Computed values

According to ωB97X-D3(BJ), gaseous MoH(CO)4 (name: tetracarbonylhydridomolybdenum) has a Hirshfeld charge on Mo of 0.33 e, a Hirshfeld charge on H of -0.06 e, a lowest sum of C and O Hirshfeld charges within one carbonyl ligand of -0.08 e, a highest sum of the C and O Hirshfeld charges within one carbonyl ligand of -0.06 e, a Hirshfeld spin on Mo of 0.66 and a Hirshfeld spin on H of 0.00. At the DFT (r2SCAN) level, an O vacancy holding two H in amorphous In-Ga oxide (In:Ga = 2:1) (remark: a learned potential made the glass; not checked against measurements; the RPA puts such levels lower in energy) shows a standard deviation of the (+2/0) charge transition level over sites of 0.14 eV and a standard deviation over sites of the transition level ε(+2/0), including any exothermic hop at each charge of 0.17 eV. According to DFT (r2SCAN), amorphous In-Ga-O (In:Ga = 1:1) containing one interstitial N2 molecule (charge 0, as an N2 molecule, with N bonded to In at 2.50 Å, and N bonded to no metal) (remark: a learned potential made the glass) has an interatomic distance in the N–N bond of 1.097 Å, a harmonic wavenumber of the highest localised defect vibration (host immobilised) of 2349 cm^-1 and a mean atoms-in-molecules (AIM) charge of that nitrogen of -0.06 e. According to r2SCAN+rVV10, the reaction Si-CH3 + HF → Si-F + CH4 of one molecule with one Si-CH3 bond in amorphous SiCN:H with a hydrogen content of 39 at.% (simulation cell Si36N22C28H54) (for one representative 1.87 Å Si–C bond, attacked Si coordinated by 2 N and 2 C, leaving C by 3 H and 1 Si, at 107°, 111° and 115° to the breaking bond) (remark: barely checked against measurements; the glass is a bond-switching model; probably about 0.2 eV too low, to judge by coupled cluster on molecules) has a barrier height ΔE‡ relative to the infinitely separated molecule and glass of 1.50 eV and an activation barrier ΔE‡ referenced to the molecule's most stable precursor state at the bond of 1.22 eV. According to RPBE-D3//r2SCAN+rVV10, Ta(NMe2)5 adsorbed on dried amorphous SiO2, with strained, exposed Si and 1.4 free OH per nm² (coverage 0.69 per nm², reacted: split into TaC8H24N4 (on O) and C2H6N (on Si), 1 Ta-N bond opened) (remark: the same calculation in r2SCAN+rVV10 missed its lab check; one small patch, and a learned potential made the glass; the surface is metastable, as it has a lower form; other products may be lower) has an energy of reactive adsorption from the gas phase, negative for exothermic adsorption of -3.50 eV. According to DD-RSH-CAM, interstitial Cr in zinc-blende BP [F-43m] (remark: a lower state may be missing; less sure for a partly filled d or f shell; a charge may not be stable; this method missed its lab check) has a trap level Et − Ev (2+/+) of 0.21 eV, a trap depth Ec − Et (2+/+) of 1.74 eV, a trap level Et − Ev (0/-) of 1.95 eV and a trap depth Ec − Et (0/-) of 0.00 eV. At the PBE0-D3(BJ) on r2SCAN+rVV10 geometries level, the reaction Si-O + NH3 → Si-NH2 + H-O of one molecule with one Si-O bond in methylated silica glass (SiCOH) with three Si atoms per methyl group (simulation cell Si30C10O55H30) (for one 1.62 Å Si–O bond chosen for its low-energy transition state, attacked Si coordinated by 4 O, leaving O by 2 Si, Si–O–Si angle 122°) (remark: barely checked against measurements; the glass is a bond-switching model; probably about 0.2 eV too low, to judge by coupled cluster on molecules) shows a barrier height ΔE‡ relative to the infinitely separated molecule and glass of 0.74 eV. According to r2SCAN+SOC + Boltzmann transport with a constant mean free path, hexagonal strontium digallide [P6/mmm] (geometry optimized at the r²SCAN level) (remark: not checked against measurements) has an orbital magnetoresistance with the field perpendicular to the current (three-axis average, field × mean free path = 100 T nm) of 0.43 %, an orbital magnetoresistance with the field perpendicular to the current (three-axis average, field × mean free path = 1000 T nm) of 18 %, an orbital magnetoresistance with field parallel to current (average of three axes, B times mean free path = 100 T nm) of 0.091 % and an orbital magnetoresistance with field parallel to current (average of three axes, B times mean free path = 1000 T nm) of 4.3 %.